Simulation summary

PBEsol gives a Ti-for-Pt substitution in niggliite (PtSn) (sublattice concentration 1/16) (remark: doubtful) a substitutional energy of 1.13 eV.
PBEsol predicts that the (1 1 0) surface plane of Al4MnRu5 in #123 (4.2 Å thick film) has a specific surface energy of 2.64 J/m².
HSE06 predicts that the (11-20) surface plane of AgBaPdZn in #160 (6.7 Å thick film) (remark: doubtful: it includes the strain energy of another functional's geometry) has a specific surface energy of 0.66 J/m².
r2SCAN+D4 predicts that the (010) surface of Ag2AsSe3 in Imm2 (12.0 Å film) has a computed band gap Eg of 0.00 eV.
PBEsol predicts that O12VW4 in #139 has a DOS near EF (about ±0.4 eV) of 0.309 states/eV per atom, a degree of spin polarisation around EF of 26.21 % and a maximum spin magnetic moment on a single atom of 1.995 μB.
PBEsol predicts that GaSc3Zn2 in #123 has a DOS near EF (about ±0.2 eV) of 0.816 states/eV per atom, a Voigt–Reuss–Hill shear modulus of 47.20 GPa, a VRH Young's modulus of 119.5 GPa, a c11 of 115.0 GPa, a c12 of 67.67 GPa and a c13 of 71.30 GPa.
HSE06 predicts that a Cu-for-Pd substitution in PdTi in #123 (sublattice concentration 1/16) (remark: doubtful: it includes the strain energy of another functional's geometry) has a substitutional energy of 1.23 eV.
PET-OMat-S (machine-learned potential) gives Sn substituting for Al (next to 4 P) in Ga3Al2P4Sb in Cm (1 in 6) a substitutional energy of 1.51 eV.
PBEsol predicts that the (11-20) surface plane of CN2Nb2W in #187 (4.4 Å thick film) has a computed band gap Eg of 0.00 eV.
r2SCAN gives the (1 1 0) surface plane of CoFe2MnNi2 in #123 (6.9 Å thick film) (remark: doubtful) a DOS near EF (about ±0.2 eV) of 0.839 states/eV per atom.
SCAN+rVV10 predicts that the (1 0 0) surface plane of LiNaO2Zn in #12 (10.5 Å thick film) has an ionization energy of 4.19 eV.
r2SCAN+SOC gives a neutral missing Sc atom (site 2 of 3) in BiSb4Sc5 in #71 (pure-element reservoirs, 30-atom supercell) (remark: doubtful: it includes the strain energy of another functional's geometry) a formation energy of 3.94 eV.
r2SCAN+rVV10 gives Ni2RhSc3 in #123 a DOS near EF (about ±0.2 eV) of 0.505 states/eV per atom.
HSE06 predicts that a neutral missing Zn atom (site 6 of 6) in MgTe7Zn6 in #160 (cell size N_atoms = 42) has a computed energy separation between the highest filled and lowest empty states of 0.000 eV.
r2SCAN gives BaPdSn in #198 a lattice parameter a of 7.157 Å.
GAM gives an O-for-N substitution (site 3 of 8) in Al3Ga5N8 in #160 (4.17% O doping) a computed largest energy gap near the Fermi level of 1.876 eV and a computed energy separation between the highest filled and lowest empty states of 0.000 eV.
PBEsol gives the (110) surface of bcc Fe in Im-3m (11.8 Å film) a specific surface energy of 2.89 J/m². When Fe (Im-3m) is measured, the mean surface energy is 2.1 J/m² (generally measured just below the melting point).
r2SCAN+SOC predicts that Pd5Sn in #67 (remark: doubtful: it includes the strain energy of another functional's geometry) has a formation enthalpy of -0.36 eV atom⁻¹.
LDA gives a neutral Ga vacancy (site 1 of 4) in Ga4BAs5 in R3m (40-atom cell, from the pure elements) (remark: doubtful: it includes the strain energy of another functional's geometry) a formation energy of 2.76 eV.
HSE06 gives a neutral missing S atom (next to 2 Cd and 2 Zn) in Cd3S4Zn in #38 (cell size N_atoms = 32) a computed largest energy gap near the Fermi level of 1.824 eV and a computed energy separation between the highest filled and lowest empty states of 1.824 eV.
r2SCAN predicts that a Cu-for-Pt substitution (next to 1 Mg and 11 Pt) in MgPt8 in #139 (sublattice concentration 1/24) has a substitutional energy of 0.03 eV.
HSE06 predicts that the (001) surface of Ag4Cu in C2/c (9.2 Å film) has a computed band gap Eg of 0.00 eV.
PBEsol gives the (10-10) surface plane of CrGeZr in #189 (17.5 Å thick film) a mean nearest-neighbor separation of 2.576 Å, a film thickness measured between the outermost atomic centers of 16.10 Å and a minimum interatomic distance of 2.429 Å.
LDA predicts that the (101) surface of HfCoGe2 in P4/nmm (10.4 Å film) has a DOS near EF (about ±0.2 eV) of 0.660 states/eV per atom.